r2SCAN ΔSCF on r2SCAN+rVV10 geometries predicts that a surface Hf atom (bonded to 5 O, and to O of the adsorbate; 1.4 Å below the adsorbate-free surface's top heavy atom) beside reacted atomic O (turned into H2NO (with NH2 from the slab, on Hf)) on aminated (001) surface of monoclinic HfO2 with 3.8 bridging NH2 and 3.8 bridging OH groups per nm² (adsorption density 0.95 nm⁻²) (remark: its lab check passed, but had no case like this; the surface is metastable, as it has a lower form; its calibration, in a metal, may not carry over; other products may be lower; less sure for a transition metal in a compound) has a Hf 4f7/2 BE (vs. E_vac of the adsorbate-free surface, one-point calibration to experiment) of 20.65 eV.